DFT results

Within PET-OMat-S (machine-learned potential), V substituting for Si (next to 2 Si and 2 Sn) in Si2GeSn (Pmm2) (under -2.4% of biaxial strain in the (001) plane ({001} on the underlying tetragonal axes), 1 in 16) is found to have a substitution energy E_sub of 2.03 eV. A (100) slab of orthorhombic BaCa2As2 (Cmc21) (slab thickness = 6.9 Å) was studied in GGA-PBEsol, where its avg. NN distance rNN equals 2.935 angstrom, its z_max − z_min of the slab's atomic positions equals 5.539 angstrom and its minimum nearest-neighbour distance equals 2.760 angstrom. Within MACE-MPA-0 (machine-learned potential), a (100) slab of monoclinic Pt3Se4Te2 (C2/m) (slab thickness = 6.7 Å) is found to have a surface energy σ of 0.50 J/m2. Within r²SCAN, a (10-10) slab of C14 Laves phase TaCo2 (slab thickness = 8.1 Å) is found to have a work function of 4.33 eV. Measurements on TiSi2 (orthorhombic, Fddd) find a formation enthalpy of -42.9 kcal/mol, or -0.62 eV/atom. Within LDA, C49 titanium disilicide (remark: doubtful: it includes the strain energy of another functional's geometry) is found to have a formation enthalpy of -0.63 eV/atom. Within GGA-PBE, Mg substituting for Cr in a sheet of CrCl3 (1 in 8) is found to have an a-axis length of 6.080 angstrom, a thickness d from the bottommost to the topmost atom of 2.797 angstrom, a mean distance between the dopant and its 6 nearest neighbours of 2.492 angstrom and a relative change in area per atom of 1.206 %. Within GGA-PBEsol, the (010) surface of NaLiH4N2 (Fdd2) (8.4 Å film) is found to have an ionization potential of 4.02 eV. Within GGA-PBE, a (10-11) slab of hexagonal disilver oxide (slab thickness = 12.1 Å) is found to have a work function of 5.25 eV. As measured, undoped BN (hexagonal, P63/mmc) has a band gap of 5.95 eV (single crystal, direct). Within SCAN, P substituting for N in w-boron nitride (P63mc) (substituted fraction x = 1/24) is found to have a computed largest gap near EF of 4.975 eV and a computed E_LUMO − E_HOMO of 4.975 eV. Within GGA-PBEsol, the neutral As self-interstitial in cubic LaOs4As12 (Im-3) (34-atom host supercell, chemical potentials taken from the elemental phases) is found to have an E_f of 2.58 eV. Within GGA-PBE, Pb substituting for Sb (site 3 of 4) in a sheet of Sb4S3SeTe2 (1 in 16) (remark: doubtful) is found to have a work function of 5.24 eV. Within rev-vdW-DF2, tetragonal ZrN (zirconium(III) nitride) (I4/mmm) (-0.75% biaxial strain in the (001) plane) is found to have a density of electronic states g(E) within roughly 0.4 eV on either side of the Fermi level of 0.321 states/eV per atom.